Relaxed structures from a DFT study of these cases:
- an As vacancy with added O near the interface of Al2O3 on As-terminated In0.5Ga0.5As(001)
- an As vacancy near the interface of Al2O3 on As-terminated In0.5Ga0.5As(001)

They can include metastable forms and reference structures, such as a clean host or a free molecule. Learned potentials proposed many of the starting structures, and made any amorphous part.

A periodic cell (Al58As55Ga24H4In24O82, charge -1), relaxed in HSE06:
247
Lattice="11.849 0 0 0 11.7451 0 -0.5169 -0.4714 31.2563" pbc="T T T"
As 0.908 0.729 0.229
As 7.964 2.042 0.194
As 4.191 4.768 0.242
As 8.122 7.767 0.269
As 10.711 4.931 0.447
H 5.295 5.804 0.379
As 0.725 6.588 0.52
As 3.456 9.361 0.649
As 9.608 9.716 0.636
In -0.008 2.801 1.548
In 5.804 8.773 1.551
Ga 2.672 11.513 1.595
Ga 8.545 0.042 1.737
In 5.768 2.993 1.675
Ga 2.672 5.793 1.92
Ga 9.032 6.009 1.89
In 11.718 8.691 1.893
As 4.14 1.372 3.011
As 10.114 1.446 3.102
As 7.421 4.47 3.12
As 4.227 7.267 3.209
As 7.266 10.233 3.207
As 1.443 4.182 3.289
As 1.423 10.208 3.323
As 10.173 7.367 3.531
In 5.691 -0.002 4.645
Ga 8.734 2.9 4.59
In 11.628 -0.03 4.685
Ga 2.881 2.81 4.681
In 5.765 5.796 4.708
Ga 2.845 8.723 4.7
In 11.76 5.719 4.78
Ga 8.683 8.842 4.781
As 7.348 1.449 6.092
As 1.443 1.408 6.151
As 4.203 4.298 6.177
As 10.061 4.32 6.172
As 1.479 7.27 6.182
As 7.317 7.323 6.183
As 4.167 10.248 6.165
As 10.071 10.283 6.218
Ga 2.804 -0.036 7.637
Ga 8.703 0.019 7.632
In 11.701 2.89 7.645
Ga 2.832 5.805 7.629
Ga 8.718 5.857 7.623
In 11.703 8.761 7.627
In 5.799 2.872 7.661
In 5.761 8.808 7.679
As 4.19 1.415 9.129
As 10.077 1.448 9.113
As 1.439 4.388 9.11
As 7.355 4.4 9.106
As 4.161 7.298 9.099
As 10.085 7.321 9.106
As 1.428 10.266 9.092
As 7.364 10.302 9.127
Ga 2.806 8.8 10.541
In -0.16 -0.013 10.581
Ga 2.811 2.913 10.566
Ga 8.721 2.942 10.574
In 5.74 5.845 10.591
In -0.173 5.854 10.588
Ga 8.75 8.842 10.595
In 5.807 0.007 10.663
As 1.418 1.487 12.034
As 10.129 4.325 12.05
As 1.364 7.431 12.007
As 7.337 7.354 12
As 4.203 10.212 12.037
As 7.38 1.543 12.123
As 4.163 4.357 12.073
As 10.116 10.321 12.103
Ga 2.821 -0.017 13.408
Ga 8.692 5.824 13.38
Ga 2.723 5.916 13.363
Ga 8.872 0.176 13.598
In -0.191 2.844 13.635
In 5.824 8.807 13.59
In -0.14 8.889 13.638
In 5.741 2.93 13.681
As 9.959 7.321 14.843
As 1.335 4.577 14.906
As 4.102 7.251 14.879
As 7.44 10.436 14.916
As 4.013 1.399 15.003
As 7.389 4.515 15.013
As 1.514 10.43 15.033
As 10.329 1.355 15.322
Ga 2.819 3.24 16.3
Ga 2.953 8.886 16.312
Ga 8.838 8.951 16.337
In 5.666 -0.069 16.44
Ga 8.795 3.002 16.405
In 11.481 5.944 16.416
In 5.637 5.876 16.493
In 0.525 -0.253 17.316
As 0.807 8.011 17.535
As 6.686 8.057 17.52
As 4.782 3.715 17.622
H 8.461 0.402 17.721
As 7.375 1.469 17.753
O 1.669 3.068 17.863
As 4.797 9.63 17.898
As 10.698 9.485 17.999
As 10.047 4.512 18.134
Al 0.3 3.512 18.913
H 1.115 7.604 18.959
Al 2.914 3.779 19.142
O -0.011 1.927 19.734
O 1.441 4.651 19.737
O 9.624 -0.208 19.774
Al 1.473 0.861 19.809
O 6.957 5.812 19.795
Al 6.968 7.742 19.92
Al 8.717 5.626 20.004
O 2.753 2.199 20.15
Al 7.413 1.717 20.215
O 7.001 9.509 20.236
O 4.517 0.195 20.304
Al 10.376 1.187 20.404
O 8.809 7.406 20.428
O 9.062 2.388 20.478
O 3.838 4.973 20.498
Al 8.362 10.623 20.474
Al 5.646 10.694 20.6
Al 4.375 1.809 20.736
O 5.963 2.675 20.674
Al 5.472 5.601 20.762
O 7.125 0.09 20.884
Al 2.184 5.656 21.014
O 5.454 7.382 21.023
O 1.068 -0.244 21.102
O 2.641 7.362 21.393
O 8.815 4.883 21.631
O 0.366 6.241 21.599
Al 9.825 8.2 21.719
O -0.303 8.766 21.806
O 9.181 9.878 21.876
O 11.167 3.445 21.998
Al 4.153 8.181 21.976
O 4.756 9.904 22.004
Al 9.294 3.214 22.092
O 10.46 0.901 22.214
Al 0.661 10.291 22.249
O 6.231 5.012 22.32
Al 1.074 7.709 22.34
O 4.263 2.546 22.439
Al 6.071 3.216 22.42
O 1.981 4.644 22.521
O 7.696 2.423 22.56
Al 0.168 4.843 22.597
Al 7.87 5.81 22.881
Al 2.717 3.18 23.015
O 9.208 7.1 23.003
O 1.926 9.299 22.957
Al 9.813 11.122 22.95
Al 11.351 2.093 23.288
O 1.294 2.286 23.472
Al 4.807 10.876 23.559
O 5.9 0.671 23.73
O 4.082 7.624 23.697
O 11.392 10.745 23.653
O 9.825 2.886 23.89
O 8.494 -0.116 23.968
Al 7.507 1.373 23.976
O 3.561 0.413 24.135
O 1.224 7.222 24.064
O 7.017 6.945 24.226
O 6.033 3.095 24.267
O -0.398 5.047 24.317
O 8.222 4.814 24.367
O 6.139 9.927 24.361
Al 4.651 1.822 24.482
Al 2.559 8.49 24.504
O 3.288 3.226 24.717
Al 8.75 7.51 24.687
Al 5.35 7.112 24.792
O 9.014 9.179 24.806
O 3.754 9.87 24.821
Al 7.756 10.295 24.947
O -0.222 1.402 25.03
Al 9.871 4.346 24.959
Al 6.61 4.555 25.08
Al -0.203 -0.341 25.273
Al 1.41 2.244 25.314
O 5.07 5.42 25.305
Al 0.795 6.013 25.286
Al 2.991 11.332 25.648
O 7.916 1.592 25.752
O 1.277 10.668 25.85
Al 3.592 4.545 25.879
O 2.437 5.803 25.943
O 9.603 6.626 25.928
Al 5.322 9.779 25.975
O 2.437 1.179 26.298
O 4.959 1.846 26.286
O 0.965 3.557 26.328
O 5.306 8.02 26.323
O 2.196 8.368 26.269
O 10.285 -0.092 26.418
Al 9.613 1.626 26.457
O 9.829 3.454 26.48
O 7.061 10.224 26.584
Al 6.587 2.232 26.728
O 6.784 4.005 26.73
O 0.298 6.613 26.889
O 4.364 10.991 26.876
Al 10.565 7.39 27.207
O 11.112 9.102 27.24
Al 1.087 9.463 27.282
Al 2.117 6.923 27.436
Al 3.495 1.931 27.541
O 3.514 3.754 27.491
Al 10.598 10.701 27.905
Al 5.176 7.524 28.047
Al 1.068 3.542 28.053
O 3.792 6.433 28.231
Al 7.669 9.92 28.22
O 9.4 1.813 28.277
Al 9.662 3.605 28.281
Al 6.728 4.737 28.34
O 8.362 8.345 28.314
O 0.435 11.007 28.341
O 6.92 1.927 28.394
O 6.548 6.473 28.444
O 1.847 2.014 28.635
O 1.763 8.372 28.616
Al 4.741 11.115 28.633
O 9.045 10.992 28.686
O 11.312 3.979 28.751
O 8.428 4.8 28.784
O 1.65 5.153 28.769
O 10.313 6.64 28.82
O 4.679 9.055 28.8
O 4.458 1.231 28.899
Al 3.573 4.808 28.994
O 6.538 11.07 29.007
Al 8.04 0.716 29.131
Al 8.41 6.762 29.086
O 5.418 3.98 29.23
O 2.956 10.954 29.178
Al 1.518 0.343 29.325
Al -0.139 5.613 29.407
Al 3.027 9.196 29.565
Al 5.694 2.24 29.66
H 9.502 9.452 30.462
